With HSE06, we obtain for Au substituting for Pd (next to 7 Al, 1 Hf and 6 Pd) in HfPd3Al2 in P-3m1 (1 in 18) an electronic density of states near the Fermi level (within about 0.4 eV) of 0.357 states/eV per atom. With HSEsol, we obtain for the neutral V_W defect (site 2 of 2) in monoclinic Hf2ZrW3C6 in No. 12 (cell size N_atoms = 24) an electronic density of states near the Fermi level (within about 0.4 eV) of 0.184 states/eV per atom. Calculations on tetragonal LaCu3Ga4 in No. 123 with r²SCAN+rVV10+SOC yield an electronic density of states near the Fermi level (within about 0.4 eV) of 0.428 states/eV per atom. Calculations on the Zr_Nb defect (site 2 of 4) in orthorhombic TiTaNb6 in No. 38 (1 out of 24) with HSEsol yield an electronic density of states near the Fermi level (within about 0.4 eV) of 1.077 states/eV per atom. With PBEsol, we obtain for the In_Sn defect in orthorhombic ScCuSnSe2Te in No. 63 (1 out of 6) an electronic density of states near the Fermi level (within about 0.4 eV) of 0.184 states/eV per atom. Calculations on Sb substituting for Nb in Nb in Im-3m (1 in 54) with optB88-vdW yield an electronic density of states near the Fermi level (within about 0.4 eV) of 1.324 states/eV per atom. Calculations on triclinic HfTi2VSi8 in No. 1 with PBEsol yield an electronic density of states near the Fermi level (within about 0.4 eV) of 0.410 states/eV per atom. Calculations on tetragonal Mo2RuNi in No. 123 with r²SCAN+rVV10 yield an electronic density of states near the Fermi level (within about 0.4 eV) of 0.634 states/eV per atom. With r2SCAN, we obtain for Al substituting for In in Ni3In in Pm-3m (1 in 8) an electronic density of states near the Fermi level (within about 0.4 eV) of 0.732 states/eV per atom, a spin polarization around the Fermi energy of -50.00 %, a total spin magnetic moment of the cell of 7.026 Bohr magnetons and a max. atomic spin moment ms of 0.376 Bohr magnetons. With PBEsol, we obtain for trigonal ZrTiN2 in No. 164 an electronic density of states near the Fermi level (within about 0.4 eV) of 0.337 states/eV per atom. Calculations on Ir2Si in Pnma with HSEsol yield an electronic density of states near the Fermi level (within about 0.4 eV) of 0.313 states/eV per atom. Calculations on the Ir_Rh defect (site 1 of 2) in tetragonal Rh2CoAl4 in No. 123 (1 out of 8) with LDA yield an electronic density of states near the Fermi level (within about 0.4 eV) of 0.444 states/eV per atom. Calculations on the Zr_W defect in hexagonal VW2CN2 in No. 187 (1 out of 8) with HSE06 yield an electronic density of states near the Fermi level (within about 0.4 eV) of 0.155 states/eV per atom. Calculations on the Na_W defect in ε-Fe2N-type W2C (1 out of 18) with vdW-DF-C09 yield an electronic density of states near the Fermi level (within about 0.4 eV) of 0.465 states/eV per atom. With r²SCAN+D3(BJ)+SOC, we obtain for Cd substituting for Ag in Pd3AgZn in C2/m (1 in 6) an electronic density of states near the Fermi level (within about 0.4 eV) of 0.376 states/eV per atom. Calculations on the Cu_Ni defect (site 3 of 3) in tetragonal Mn2Fe4Pt3Ni3 in No. 99 (16.7% Cu doping) with LDA yield an electronic density of states near the Fermi level (within about 0.4 eV) of 1.026 states/eV per atom and a spin polarization around the Fermi energy of -26.81 %. With PBEsol, we obtain for cubic BaSrCoWO6 in No. 216 (remark: not the ground state) an electronic density of states near the Fermi level (within about 0.4 eV) of 0.336 states/eV per atom, a spin polarization around the Fermi energy of -87.92 % and a max. atomic spin moment ms of 2.578 Bohr magnetons. Calculations on Ta3SiGe4 in P-43m with SCAN yield an electronic density of states near the Fermi level (within about 0.4 eV) of 0.734 states/eV per atom. With PBEsol, we obtain for trigonal Cu3Al2GaTe6 in No. 157 an electronic density of states near the Fermi level (within about 0.4 eV) of 0.225 states/eV per atom, a Hill shear modulus of 18.74 GPa, a modulus of elasticity (Hill average) of 50.40 GPa, a maximum zone-centre phonon frequency ω_max of the modelled cell of 344.1 cm-1, a formation energy referenced to the P3m1 phases of CuGaTe2 and CuAlTe2 of -1.288 meV atom⁻¹ and a VRH Poisson's ratio of 0.345. Calculations on the neutral V_Sn defect (next to 4 S and 2 Se) in monoclinic TiSnS2Se2 in No. 8 (cell size N_atoms = 36) with HISS yield an electronic density of states near the Fermi level (within about 0.4 eV) of 0.026 states/eV per atom. Calculations on the neutral V_Ni defect (site 4 of 4) in tetragonal Fe2Ni9Zn in No. 123 (cell size N_atoms = 48) with BEEF-vdW yield an electronic density of states near the Fermi level (within about 0.4 eV) of 0.832 states/eV per atom, a spin polarization around the Fermi energy of -49.52 %, a total spin magnetic moment of the cell of 39.89 Bohr magnetons and a max. atomic spin moment ms of 2.829 Bohr magnetons. Calculations on CaRuPd2Ga4 in R-3m with r2SCAN yield an electronic density of states near the Fermi level (within about 0.4 eV) of 0.382 states/eV per atom. Calculations on the neutral V_Pd defect (site 2 of 2) in orthorhombic Ca5Pd2Ge in No. 69 (cell size N_atoms = 32) with HSE06 yield an electronic density of states near the Fermi level (within about 0.4 eV) of 0.468 states/eV per atom. With HISS, we obtain for the neutral V_Sc defect (12-fold site) in monoclinic Sc3Cu6Ga5 in No. 12 (cell size N_atoms = 28) an electronic density of states near the Fermi level (within about 0.4 eV) of 0.340 states/eV per atom.